Simulation summary

- In-Ga-Zn oxide (amorphous, 5:1:6 metal atomic ratio), Zn atom (bonded to 4 O at 1.88 to 2.01 Å), no defects, quench #4: r²SCAN with semicore states (remark: such values missed their lab check; a learned potential made the glass) ⁶⁷Zn quadrupole coupling C_Q (eQV_zz/h) 17.2 MHz
- monoclinic HfO2 (P21/c), In on Hf's site next to a vacancy of O, charge -2, spin 1/2, on the O site with 3 Hf at a mean 2.08 Å, about C1 symmetry, nucleus: Hf with 7 O at 2.04 to 2.26 Å, 5.8 Å from the atom with the most spin: HSE06 (remark: hardly checked against measurements for such a metal; the orbital term is left out, and may be large; the isotropic part lacks core polarization) smallest-magnitude principal value of the ¹⁷⁷Hf hyperfine tensor 9.04 MHz, ¹⁷⁷Hf HFC principal value Aii (second largest in magnitude) 9.73 MHz, ¹⁷⁷Hf HFC principal value Aii (greatest in magnitude) 10.4 MHz
- bare Cu(111) surface, surface Cu atom (bonded to 9 Cu, and to 2 F of the adsorbate; 0.1 Å above the adsorbate-free surface's top heavy atom) beside reacted F2 (split into 2 × F (on Cu)), adsorbate coverage of 1.14 per nm²: PBEsol ΔSCF on r²SCAN+rVV10 geometries (remark: its lab check passed, but had no case like this; other products may be lower) BE(Cu 2p3/2) relative to the Fermi edge with single-line experimental calibration 932.17 eV, EB(Cu 2p3/2) − EB(substrate Cu 2p3/2) -0.64 eV
- isolated system of one neutral bromine atom and one neutral rubidium atom, lowest electronic state found, classical scattering, repulsive part of the potential, Br projectile on a stationary Rb target, lab-frame energy: scalar-relativistic r²SCAN (remark: not checked against measurements) nuclear stopping cross-section εn at an incident energy of 193 eV 477 eV Å², nuclear stopping cross-section εn at an incident energy of 580 eV 842 eV Å², nuclear stopping cross-section εn at an incident energy of 1935 eV 1450 eV Å², nuclear stopping cross-section εn at an incident energy of 5805 eV 2280 eV Å²
- dissociation step *CH2C → *CH2 + *C on the (111) facet of Ir: RPBE//rev-vdW-DF2 (remark: further bonds break past the saddle) barrier height from the adsorbed reactant to the transition state 1.94 eV
- polar orthorhombic (Pca21) Hf0.5Zr0.5O2 with Lu on 6.25% of the cation sites and compensating vacancies on 1.56% of the O sites, (001) film at 0% biaxial strain, one quasi-random Hf15Zr15Lu2O63 cell, single domain, axis 1 the long one and 3 along the polarization as counted from fluorite: PBEsol (remark: not checked against measurements) d33,eff of a clamped film along the film normal -3.42 pm/V
- fcc Ag, Al_Ag: PBEsol (remark: this method missed its lab check) trace of the relaxation volume tensor -1.4 Å3, rate of change of formation energy with (111) in-plane biaxial tensile strain 11 meV/%, formation energy change per unit tensile strain under [100] uniaxial stress 2 meV/%
- gas-phase reaction Zr(OH) → Zr + OH: r²SCAN-D4//PBE0-D3(BJ) (remark: not checked against measurements; spin-orbit coupling is treated only roughly; a ground state's spin is unsure) DH_298 (bond dissociation enthalpy) 502.5 kJ/mol
- hydrogen interstitial close to the amorphous Al2O3/amorphous InGaZn4O7 interface, distance to interface 1 = 2.2 Å, in a-InGaZn4O7, CN(O) = 1 at q = +1, CN(Ga) = 2 at q = -1: HSE06 (remark: one site in one model; one charge is only metastable; this method missed its lab check) +1/-1 CTL referenced to the VBM of amorphous Al2O3 3.36 eV, E_CBM(a-Al2O3) − ε(+1/-1) 2.08 eV
- gaseous NHCl, name: chlorohydridonitrogen: CCSD(T)//ωB97X-D3(BJ) (remark: not checked against measurements; spin-contaminated) vertical IP 10.63 eV
- ionizing electron–GeF(NH2) collision in the gas phase that yields the GeF cation, a neutral NH2 fragment and 2 free electrons: ωB97M-V//ωB97X-D3(BJ) (remark: not checked against measurements) thermodynamic threshold energy at 0 K 11.29 eV
- β-Si3N4(0001) with 6.0 NH2 and 6.0 NH per nm², reaction Ru(chd)(CO)3 → Ru(chd)(CO)2* + CO (neutral ligand's displacement; chd = 1,3-cyclohexadiene), 1.50 nm² cell: RPBE//r²SCAN+rVV10 (remark: not checked against measurements) ΔE_ads before reaction (negative if bound) 0.21 eV, energy change on going from the separated reactants to the separated products 1.39 eV, E(separated products, best site found) − E(separated reactants) 1.55 eV, reaction energy excluding product desorption (separated reactants to adsorbed products) 1.82 eV, desorption energy of the gas-phase product -0.43 eV
- elementary step CH3C(CH3)OH* + * → CH3C(CH2)OH* + H* on Mo(110): RPBE//rev-vdW-DF2 (remark: not checked against measurements) reaction energy E_rxn, non-interacting separate adsorbates -0.77 eV
- the reactant complex of the gas-phase abstraction Ru(chd)(CO)3 + CH3 → Ru(cyclo[CH2CHCHCHCHCH])(CO)3 + CH4, doublet; chd: 1,3-cyclohexadiene: PBE0-D3(BJ)//ωB97X-D3(BJ) (remark: not checked against measurements) enthalpy relative to the separated reactants at 298 K -3.0 kJ/mol
- bare Ru(0001), C atom (bonded to H, 2 C and Hf; one of 5 alike) of intact adsorbed HfCp(NMe2)3, coverage 0.99 per nm²: r²SCAN ΔSCF on r²SCAN+rVV10 geometries (remark: its lab check passed, but had no case like this; the hole is probably overscreened in this small cell; a charge-transfer final state, so the main line may lie higher) BE(C 1s) relative to the Fermi edge with single-line experimental calibration 285.23 eV
- ligand redistribution SiHCl3(g) + AlI3(g) → SiHCl2I(g) + AlClI2(g): transition-state theory with Eckart tunneling on ωB97M-V//ωB97X-D3(BJ) (remark: not checked against measurements) base-10 logarithm of the high-pressure-limit probability of reaction per collision at 100 °C -13.7, base-10 logarithm of the high-pressure-limit probability of reaction per collision at 200 °C -12.1, base-10 logarithm of the high-pressure-limit probability of reaction per collision at 300 °C -11.0, base-10 logarithm of the high-pressure-limit probability of reaction per collision at 400 °C -10.2
- Ta2Si (I4/mcm), randomly placed Si atoms on Ta sites, 6.2 per 100 lattice sites, or 9% of the Ta sites: LDA on PBEsol geometries g(EF), electronic density of states per atom at the Fermi level 0.56 states/(eV atom)
- hydrogenated amorphous silicon carbide (SiC:H) with 42% H (modelled as Si40C44H60), one CO molecule: r²SCAN+rVV10 (remark: not checked against measurements; the glass is a bond-switching model; for the intact gas, which may also react with the glass; in some cells a lower path may be missing) median of ETS − E_gas for permeation over 5 cells (TS: highest point of the easiest path through the glass, gas: free-gas reference state) 1.73 eV, permeation barrier including zero-point energy, from the gas phase to the top of the easiest path through the glass (median over 5 cells) 1.79 eV, diffusion energy barrier ΔE_diff (top of the easiest pathway through the glass, with the lowest-energy site as zero), median value for 5 cells 1.63 eV, ZPE-corrected diffusion barrier (highest point on the lowest-barrier path through the glass, relative to the most stable site, median of 5 cells) 1.63 eV
- a-InGaZnO4 obtained at a quenching rate of 3 K ps⁻¹, O atom (bonded to 2 Ga and 1 Zn; 3.11 Å from the defect) at an O vacancy (charge 0; the missing O was bonded to 1 Ga and 3 Zn; nearest metals Ga at 1.6 Å, Zn at 1.8 Å, Zn at 1.8 Å, Zn at 3.1 Å and Ga at 3.4 Å): r2SCAN (remark: not checked against measurements; a learned potential made the glass; with the core hole its sign may differ) initial-state oxygen 1s core-electron binding energy minus its mean value in the film without defects -0.45 eV, initial-state O 1s core-level binding energy shift relative to the same atom in the defect-free structure -0.06 eV
- (2×1) Si(100) with one fluorine atom chemisorbed on each atom of the surface dimers, etch step (*Ge)2(*GeF)SiF + HF(g) → (*Ge)(*GeF)SiF2 + *GeH (HF breaking the Si-Ge back bond; Ge in place of three of the site's Si neighbours), cell area 1.18 nm²: transition-state theory on r²SCAN+rVV10 (remark: this method missed its lab check on barriers) log₁₀[r(1 Torr, 25 °C)/s⁻¹] for reaction from the gas phase (r per free site) -13.8, log₁₀[r(1 Torr, 250 °C)/s⁻¹] for reaction from the gas phase (r per free site) -6.7, log₁₀[r(1 Torr, 600 °C)/s⁻¹] for reaction from the gas phase (r per free site) -2.8, log10 of the rate constant in s⁻¹ for reaction from the adsorbed state at 25 °C -11.0, log10 of the rate constant in s⁻¹ for reaction from the adsorbed state at 250 °C -1.2, log10 of the rate constant in s⁻¹ for reaction from the adsorbed state at 600 °C 3.9
- Pca2₁ ZrO2:N (3.12% anion-site substitution, 1.56% of O sites vacant for charge compensation), Zr32O61N2 cell, single-domain (111) film at +2% equibiaxial strain, index 1 for the long axis and 3 for the direction of polarization with respect to fluorite: r²SCAN+rVV10 (remark: not checked against measurements) elastic stiffness C44 75 GPa, elastic stiffness C55 66 GPa, elastic stiffness C66 98 GPa
- isolated system of one neutral fluorine atom and one neutral mercury atom, state: lowest found, energy reference: free atoms: scalar-relativistic ωB97M-V (remark: not checked against measurements) pair potential V(r) at r = 2 Å -1.597 eV
- gas-phase reaction MoOF4 + Si(OH)(OSiH3)3 → MoO(OH)F3 + SiF(OSiH3)3, second reactant: a molecular model of a lone silanol; surface modeled: silica: ωB97X-D3(BJ) entropy change of the reaction at 298 K and 1 bar -1.8 J/(mol K), zero-point energy correction to the reaction enthalpy -0.8 kJ/mol
- a single Rh adatom on α-cristobalite SiO2(101) with 4.9 Si-CH3 per nm², unreacted with the surface: r²SCAN+rVV10 (remark: this method missed its lab check; an atom lies within the surface) binding energy relative to the free atom (positive = bound) 1.56 eV